First-principles data

RPBE predicts that interphase-boundary diffusion of Au along coincidence-matched Cu(111)/N-terminated WC-prototype TaN(0001) (4:3 heterointerface supercell, azimuthal angle 30°, misfit strain of -0.6% and -0.6% accommodated in TaN) (remark: the same calculation in r2SCAN missed its lab check; an idealized interface) has a substitutional Au energy relative to the most stable Au site there of 0.00 eV and an energy of the Au_Cu–v_Cu pair above the most favourable Au configuration there of 0.11 eV.
harmonic transition-state theory on rev-vdW-DF2 gives Si$_{3}$H$_{8}$* → SiH$_{3}$SiH$_{2}$SiH$_{2}$* + H* on Si-terminated C54-TiSi$_{2}$(111) with preadsorbed C$_{6}$H$_{6}$ at 1.7 nm⁻² (in-plane cell area 1.82 nm²) (remark: this method missed its lab check on clean surfaces' barriers; an adsorbed state may be short-lived; the saddle is mainly another motion than the bond's breaking; may be too fast, as any rise to the separated fragments isn't counted) a log10 of the reverse rate constant in s⁻¹ at 300 °C, per site at unit coverages of 8.7.
r2SCAN+rVV10 predicts that the reaction Co* + F* + Hacac(g) → Co(acac)* + HF(g) at a top Co atom (originally bonded to 5 F) on (110) CoF$_{2}$ surface (surface area of 1.25 nm² per cell) (remark: not checked against measurements) has an energy change on ligand uptake of -0.66 eV.
harmonic transition-state theory on optB88-vdW//rev-vdW-DF2 gives the SiH$_{2}$I$_{2}$* → SiHI$_{2}$* + H* step on a NiSi(111) slab with Ni/Si termination and 1.3 iPr-amd per nm² already adsorbed (1.54 nm² cell, iPr-amd: N,N'-diisopropylacetamidinate) (remark: the same calculation in rev-vdW-DF2 missed its lab check on clean surfaces' barriers; any barrier to entering the layer is left out) a log10 of the unblocked reaction probability per gas-surface encounter at 300 °C (no blocking by the layer) of -0.2.
r2SCAN gives a Ga atom (bonded to 4 O; 3.71 Å from the defect) at an O vacancy (charge 0; the missing O was bonded to 3 In and 1 Ga; nearest metals Ga at 1.6 Å, In at 2.0 Å, In at 2.3 Å, In at 2.7 Å and Ga at 3.4 Å) in amorphous InGaO_x (In/Ga = 3/1) (remark: not checked against measurements; a learned potential made the glass; it may ionize in a larger cell; with the core hole its sign may differ) a ΔE$_{B}$(Ga 1s, initial state) with respect to the pristine-film Ga average of 0.22 eV and a Ga 1s BE shift (initial state only, same atom, defective minus pristine) of 0.01 eV.
r2SCAN+rVV10 predicts that MeCpPtMe3 adsorbed on clean W(110) (adsorbed as the whole molecule, 0.88 per square nanometre) (remark: partly dissociated, with a bond stretched by over 18%; at best metastable, as a reacted form is lower in r2SCAN+rVV10) has a largest-magnitude change in Pt-C bond length on adsorption (signed) of 2.240 Å, a maximum adsorption-induced C–C bond length change of 0.137 Å and a largest-magnitude change in C-H bond length on adsorption (signed) of 0.066 Å.
rev-vdW-DF2 gives the reaction Ir(EtCp)* → Ir* + (EtCp)* on Ir(100) (remark: DFT didn't follow the whole path) an Ir-C bond length in the transition state (breaking bond) of 2.15 Å, an abs(ν$_{imag}$) at the TS, rigid slab of 68 cm^-1, a q$_{ads}$(TS), net Bader charge of 0.09 e and a zero-point energy correction to the forward activation energy of -0.12 eV.
RPBE on r2SCAN geometries gives the recoil ejection of H2O from the surface of rearranged form of bare monoclinic HfO2(001), then modified (added HCl: 11.4 per nm²) (recoil group: whole H$_{2}$O, direction: outward normal, surface attachment: 1 O-Hf bond, depth of group's O below highest atom: 2.31 Å, cell: 1.06 nm², temperature: 0 K) (remark: not checked against measurements) an energy cost of removing a neutral H$_{2}$O group with both fragment and surface held rigid of 1.13 eV.
LAK on r2SCAN geometries predicts that an In atom (bonded to 5 O; 3.36 Å from the defect) at an O vacancy holding two H (charge 0; as two H on metals; the missing O was bonded to 4 In; nearest metals In at 2.1 Å, In at 2.2 Å, In at 2.3 Å, In at 2.4 Å and Ga at 3.2 Å) in amorphous In-Ga-Zn-O (In:Ga:Zn = 4:1:1) (remark: such values missed their lab check, which had only other elements; a learned potential made the glass) has a ¹¹⁵In quadrupole coupling C_Q (eQV_zz/h) of 286 MHz.
ωB97M-V/SMD//B3LYP-D4 with no outer waters gives the Pd(SO$_{4}$)$_{2}$(H$_{2}$O)$_{2}$²⁻ ion in water solution (square planar, singlet, ligand bound by 2 sulfuryl O; ligand, in any protonation state: sulfate) a Wiberg bond order from Pd to the ligand's sulfuryl O of 0.39 and a WBI for the Pd–O$_{water}$ bond of 0.30.
optB88-vdW//rev-vdW-DF2 gives the reaction MoOCl4* → MoCl4* + O* on Mo(321) precovered with 7.2 Cl per nm² (1.11 nm² cell) (remark: the same calculation in rev-vdW-DF2 missed its lab check on clean surfaces' barriers; the layer rearranges into a higher form than its reference, and a lower one may exist; any barrier to entering the layer is left out; further bonds break past the saddle) an apparent activation energy relative to the gas-phase reactant of -2.51 eV.
HSE06 predicts that F on O's site next to W on Hf's site in HfZrO4 (Pc) (polar orthorhombic phase, Hf and Zr in alternate (001) planes, charge +1, spin 1, on the O site with 2 Hf and 1 Zr at a mean 2.11 Å, about C1 symmetry, nucleus: Zr with 7 O at 2.03 to 2.29 Å, 3.38 Å from the atom with the most spin) (remark: hardly checked against measurements for such a metal; the isotropic part is numerically unsure by about 3 MHz; the isotropic part lacks core polarization) has a smallest-magnitude principal value of the ⁹¹Zr hyperfine tensor of -6.93 MHz, an A(⁹¹Zr) principal value (middle in magnitude) of -7.59 MHz and a ⁹¹Zr principal hyperfine coupling constant of largest magnitude of -8.53 MHz.